Simulation summary

HSE06 gives monoclinic La2 Pu1 Te6 Tl3 [C2/m] a calculated bandgap energy of 1.4 eV.